| formula | space group | measured | theory | result |
|---|---|---|---|---|
| B1 gallium nitride | - | GaN (P63mc): electronic permittivity = 5.35 | r2SCAN, on the structure from r2SCANh | high-frequency dielectric constant calculated with r2SCAN 7.21 |
| NaNiTiCl7 | P-1 | - | DFT-PBE | maximum atomic magnetic moment μ_max 1.44 Bohr magnetons; saturation magnetization 0.04 T; energy by which FM order is favored over the best competing order 10 meV per magnetic atom |